First-principles data

PBEsol on HSE06 geometries predicts that a Si dangling bond (backed by two N and one O) with As in place of the Si (charge -2; at the interface; nearest its centre are As at 0.0 Å, N at 1.8 Å and O at 1.9 Å) in a stack of SiO2 on Si3N4 (remark: atoms' shifts narrowly missed their lab check; one small model of the interface) has an initial-state contribution to the defect-induced N 1s binding-energy shift of an atom 1.8 Å from the defect's center of -1.22 eV, an initial-state contribution to the defect-induced O 1s binding-energy shift of an atom 1.9 Å from the defect's center of -1.85 eV, an initial-state contribution to the defect-induced Si 2p binding-energy shift of an atom 2.5 Å from the defect's center of -1.33 eV, an initial-state contribution to the defect-induced O 1s binding-energy shift of an atom 2.8 Å from the defect's center of -1.91 eV, an initial-state contribution to the defect-induced O 1s binding-energy shift of an atom 3.0 Å from the defect's center of -1.43 eV and an initial-state contribution to the defect-induced Si 2p binding-energy shift of an atom 3.0 Å from the defect's center of -1.30 eV. PBEsol on HSE06 geometries gives an N vacancy with added F (charge +2; 1.4 Å into the GaN from the interface at the Ga face (0001) of GaN; nearest its centre are F at 0.0 Å, Ga at 2.1 Å and Ga at 2.1 Å) in a stack of SiO2/GaN stack with interfaces on the polar GaN faces (remark: atoms' shifts narrowly missed their lab check; one small model of the interface) an initial-state ΔBE(N 1s) due to the defect (single atom, higher ΔBE of 2 site types 3.4 Å from defect center) of 0.98 eV and an initial-state contribution to the defect-induced Ga 2p binding-energy shift of an atom 3.4 Å from the defect's center of 1.04 eV.